Computed values

* MgAlIn2 (I-4m2), +3% biaxial strain in the (001) plane: r²SCAN length of lattice vector a 4.498 Å, c 8.858 Å, crystallographic density Dx 5.205 g/cm³, average distance from each atom to its closest neighbor 3.156 Å, smallest first-neighbour distance of magnesium 3.156 Å, longest Mg–neighbour distance in the first coordination sphere 3.181 Å
* TiAu2Ga (P63/mmc): r²SCAN formation energy -0.29 eV/atom